First-principles data

tetragonal BaWO4; B3LYP (remark: the highest polar mode's); zone-center TO phonon frequency: 804 cm-1
ZrS3 in P21/m; HSEsol (remark: the highest polar mode's); zone-center TO phonon frequency: 554 cm-1
B1 PbSe; PET-OMat, harmonic, on a structure that the potential relaxed and DFT didn't; zone-center TO phonon frequency: 26.9 cm-1; vs experiment: zone-centre TO phonon 44 cm⁻¹ (NaCl type, 77 K)
CuCrO2 in R-3m; revPBE (remark: the highest polar mode's); zone-center TO phonon frequency: 627 cm-1
wurtzite AlN in P63mc; DFT-r2SCAN (remark: the highest polar mode's); zone-center TO phonon frequency: 680 cm-1; vs experiment: zone-centre TO phonon 670.8 cm⁻¹ (wurtzite, E1, Raman spectroscopy)
zinc-blende GaP in F-43m; SCAN; zone-center TO phonon frequency: 360 cm-1; vs experiment: zone-centre TO phonon 365 cm⁻¹ (single crystal, stimulated Raman scattering)
galena (PbS); LAK (remark: negative for an imaginary frequency, so the structure is unstable in this method); zone-center TO phonon frequency: -59.5 cm-1; vs experiment: zone-centre TO phonon 67 cm⁻¹ (NaCl type, 77 K)
Li2GeO3 in Cmc21; r2SCANh (remark: the highest polar mode's); zone-center TO phonon frequency: 825 cm-1
scheelite-type CaMoO4; BLYP (remark: the highest polar mode's); zone-center TO phonon frequency: 760 cm-1
β-MnS; r2SCAN+rVV10; zone-center TO phonon frequency: 292 cm-1
1T-ZrS2; r2SCAN+D3 (remark: the highest polar mode's); zone-center TO phonon frequency: 329 cm-1
cubic AlAs; SCAN; zone-center TO phonon frequency: 361 cm-1; vs experiment: zone-centre TO phonon 360.9 cm⁻¹ (Raman)